Q: What does GGA-PBEsol give for SrHg2In2 (I4/mmm)?
A: The density of electronic states g(E) within roughly 0.2 eV on either side of the Fermi level is 0.362 states/eV per atom.